Computed values

| formula | system | functional | remark | ΔE_B(Ga 1s, initial state) with respect to the pristine-film Ga average [eV] | Ga 1s binding energy shift in the initial-state approximation, relative to the same atom without the defect [eV] |
|---|---|---|---|---|---|
| amorphous Ga-Zn oxide (Ga:Zn = 2:1) | Ga atom (bonded to 4 O; 3.92 Å from the defect) at an O vacancy with one H 2.0 Å away (charge -1; as H on metal; the missing O was bonded to 2 Ga and 2 Zn; the metals nearest to the vacant site are Ga at 1.5 Å, Zn at 1.6 Å, Ga at 2.0 Å, Zn at 2.7 Å and Zn at 2.8 Å) | r²SCAN | not checked against measurements; a learned potential made the glass; metals trap two of the electrons; without the cell's charged background, about 0.2 eV higher per unit of positive charge; with the core hole its sign may differ | 0.25 | -0.06 |
| indium gallium oxide (amorphous, 1 In per 5 Ga) | Ga atom (bonded to 4 O; to 5 O without the defect; 2.49 Å from the defect) at an O vacancy holding two H (charge +2; as one H on metal and a hydroxyl; the missing O was bonded to 3 Ga; nearest metals Ga at 1.8 Å, Ga at 2.1 Å, Ga at 2.1 Å, Ga at 3.1 Å and Ga at 3.6 Å) | r²SCAN | not checked against measurements; a learned potential made the glass; without the cell's charged background, about 0.2 eV higher per unit of positive charge; with the core hole its sign may differ | 0.38 | 0.65 |